Calculated properties

| formula | space group | system | functional | remark | result |
|---|---|---|---|---|---|
| cubic Au | Fm-3m | W impurity | RPBE on r2SCAN geometries | the same calculation in r2SCAN missed its lab check on differences between solutes | activation energy for vacancy-mediated diffusion at equilibrium, referenced to the most stable site 1.70 eV |
| ferroelectric orthorhombic HfO2 | - | H(i)–F(O), charge -2, at a 3-fold site of O, C1 symmetry, local vibrational mode: the 3rd highest of 3 | HSE06 at r2SCAN's lattice | - | vibrational wavenumber in the harmonic approximation using a cell with 96 sites and a single k point 889 cm-1 |
| elementary step CCO* → C2* + O* on O-covered Mo(321) with 18.9 preadsorbed O atoms per nm² | - | surface cell area 1.11 nm² | harmonic transition-state theory on RPBE//rev-vdW-DF2 | the surface itself rearranges; the layer rearranges into a lower form than its reference; an adsorbed state may be short-lived; the layer has a lower arrangement that the search missed; the barrier may be too high, as the path starts above the reactants' lowest state; counts from the reactant's rearranged layer; the top may be too high, as its layer is in a higher form than the reactant's; may include a further rebuilding of the surface | base-10 logarithm of the forward reaction rate constant in s⁻¹ at 200 °C -32.5; base-10 logarithm of the forward reaction rate constant in s⁻¹ at 300 °C -24.8; base-10 logarithm of the forward reaction rate constant in s⁻¹ at 400 °C -19.4 |
| Mn substitution for Al at the coincidence-lattice interface between RuAl(110) and O-terminated α-quartz SiO2(0001) | - | substituting on the most compressed Al site, one solute atom per 1.26 nm², matched at 10:6 surface cells, rotated by 0°, SiO2 strained by 1.1% and -1% | r2SCAN meta-GGA | not checked against measurements; an idealized interface, with no sites tried inside the SiO2; the partner has distorted; the host has moments that may be an artifact; the interface was relaxed in a higher electronic state | segregation energy relative to a substitutional site in bulk RuAl (negative = favorable segregation) -0.17 eV |